Computed values

compound & symmetry & system & functional & remark & result \\
\hline
intermetallic W2CrMo & P4/mmm & - & rMS-RPBEl & - & density of states within about 0.2 eV of the Fermi energy 0.492 states/eV per atom; ⟨vF⟩ 5.407 10⁵ m/s \\
intermetallic YbMn2Ga2 & I4/mmm & - & PBEsol+SOC & not the ground state; 4f moments left out & density of states within about 0.2 eV of the Fermi energy 0.835 states/eV per atom; maximum local spin moment 2.614 Bohr magnetons; highest atom-resolved orbital moment mL in absolute value 0.011 Bohr magnetons \\
intermetallic Sc3TaCo4 & P4/mmm & - & OFR2 & - & density of states within about 0.2 eV of the Fermi energy 0.868 states/eV per atom \\
LiTiSe2 (lithium titanium selenide) & P-3m1 & under 4 GPa pressure & LDA & - & density of states within about 0.2 eV of the Fermi energy 0.513 states/eV per atom; ⟨vF⟩ 3.842 10⁵ m/s \\
La2Au3Al4Ge (lanthanum gold aluminum germanide) & P-4m2 & - & HSE06 & - & density of states within about 0.2 eV of the Fermi energy 0.312 states/eV per atom \\
Hf3NbCN2 & Imm2 & ε = +1% along [001], all other strain components zero & SOGGA11 & - & density of states within about 0.2 eV of the Fermi energy 0.416 states/eV per atom; strain-induced change in total energy 1.473 meV/atom; uniaxial stress (+ tensile, − compressive) 4.112 GPa \\
Mg3Lu4Ga & P4/mmm & - & WC & - & density of states within about 0.2 eV of the Fermi energy 0.842 states/eV per atom \\
SmGd2AlN (samarium gadolinium aluminum nitride) & P4/mmm & - & LDA (VWN) & - & density of states within about 0.2 eV of the Fermi energy 2.635 states/eV per atom; spin polarisation near the Fermi level 76.79 %; maximum local spin moment 7.025 Bohr magnetons \\
intermetallic CuPtNiGa & P4/nmm & at the lattice parameters of PtAuNiGa & LDA & - & density of states within about 0.2 eV of the Fermi energy 0.474 states/eV per atom \\
intermetallic Mg2ScIn3 & Cmmm & at the lattice parameters of Mg2YIn3 & PBEsol & - & density of states within about 0.2 eV of the Fermi energy 0.487 states/eV per atom \\
Ir5Pd & P4/mmm & - & r2SCAN & - & density of states within about 0.2 eV of the Fermi energy 1.038 states/eV per atom \\
intermetallic YGa3 & Pm-3m & biaxially strained by -2% in the (001) plane & PBEsol & - & density of states within about 0.2 eV of the Fermi energy 0.408 states/eV per atom; ⟨vF⟩ 7.343 10⁵ m/s; strain-induced change in total energy 9.115 meV/atom; average in-plane stress (tensile positive) -3.692 GPa \\
FeCo3Ge (iron cobalt germanide) & Cmcm & - & r2SCAN & - & density of states within about 0.2 eV of the Fermi energy 0.527 states/eV per atom; spin polarisation near the Fermi level -37.91 %; maximum local spin moment 3.049 Bohr magnetons \\
BaHgP (barium mercury phosphide) & P63/mmc & - & LDA & - & density of states within about 0.2 eV of the Fermi energy 0.823 states/eV per atom; Voigt–Reuss–Hill shear modulus 23.54 GPa; Hill-averaged Young's modulus 62.81 GPa; c11 87.30 GPa; c12 49.12 GPa; c13 53.55 GPa \\
La2Rh3Al & R-3m & - & r2SCAN & - & density of states within about 0.2 eV of the Fermi energy 0.371 states/eV per atom; Voigt–Reuss–Hill shear modulus 41.99 GPa; Hill-averaged Young's modulus 112.5 GPa; c11 186.7 GPa; c12 54.32 GPa; c13 88.30 GPa \\
intermetallic Cr4Mo & R-3m & - & HSE06 & - & density of states within about 0.2 eV of the Fermi energy 0.449 states/eV per atom \\